Simulation summary

Sr2TiPtO6 [I4/m, No. 87], Ga dopant on a Pt site, 1/4 substitution
functional: r2SCAN+D3(BJ)
energy of substitution: -3.23 eV

CaScNi2Al4 [Amm2, No. 38], Y dopant on a Ca site, 1/4 substitution
functional: DFT-HSE06
energy of substitution: -1.06 eV

iron trigallide [P42/mnm, No. 136], Hg dopant on a Ga site (3-fold site), 1/24 substitution
functional: DFT (LDA)
remark: doubtful: it includes the strain energy of another functional's geometry
energy of substitution: 1.27 eV

D019 Ti3In [P63/mmc], Ta substituting for In, 1 in 6
functional: OFR2
energy of substitution: 1.06 eV

HfTiSe2Te2 [P3m1], As substituting for Te (site 1 of 4), 1 in 12
functional: SevenNet-l3i5 (machine-learned potential)
remark: doubtful: it includes the strain energy of another functional's geometry
energy of substitution: 0.54 eV

Ga3AlP2Sb2 [R3m, No. 160], Zn dopant on a Ga site (site 1 of 3), 1/12 substitution
functional: DFT-PBEsol
energy of substitution: 0.06 eV

CrPt6Au [P4/mmm], Ga substituting for Pt (next to 4 Au and 8 Pt), 1 in 24
functional: PET-OMat-S (machine-learned potential)
energy of substitution: -1.03 eV

Fe3Ge [Pm-3m, No. 221], Cu dopant on a Ge site, 1/8 substitution
functional: DFT-PBEsol
energy of substitution: 0.63 eV

Mo2Se3Te [Pm, No. 6], W dopant on a Mo site (next to 2 Mo, 5 Se and 1 Te), 1/8 substitution
functional: DFT (LDA)
remark: doubtful: it includes the strain energy of another functional's geometry
energy of substitution: 0.43 eV

NbMo3S2Se6 [P-6m2, No. 187], Te dopant on a Se site (site 3 of 3), 1/18 substitution
functional: HSE06+D3(BJ)
energy of substitution: 0.73 eV

Ca2RuAgO6 [R3, No. 146], K dopant on a Ca site (site 1 of 2), 1/14 substitution
functional: PET-OMat-S (machine-learned potential)
energy of substitution: 3.92 eV

RbKPtTe2 [Imm2, No. 44], Na dopant on a Rb site, 1/8 substitution
functional: r2SCAN+rVV10+SOC
remark: doubtful: it includes the strain energy of another functional's geometry
energy of substitution: 0.57 eV